{"formula": "Ni4Pt7Al", "sg": "P-1", "xc": "DFT (r2SCAN)", "theoretical bandgap [eV]": 0.0}